Calculated properties

At the r²SCAN+rVV10 level, MgAl2S4 (magnesium thioaluminate) (P-4m2) (spin-restricted) shows an energy of formation of -1.37 eV per atom.
According to r2SCAN, Sn2Co2Ge (Fmmm) has a volume of 16.1 Å³ per atom.
At the r2SCAN level, Al3Ni2Mn (P-3m1) shows a computed band gap of 0.00 eV.
According to r2SCAN, LaRuSiO5 (P-1) has a density of 5.92 g/cm³, an energy above competing phases of 70 meV/atom and a cohesive energy of 6.30 eV/atom.